Within r2SCAN+rVV10, Ba6AsP2 (C2/m) is found to have a magnetic moment of 0.11 Bohr magnetons per atom.
Within r²SCAN, intermetallic YCuAg (C2/m) is found to have a formation energy per atom of -0.27 eV atom⁻¹.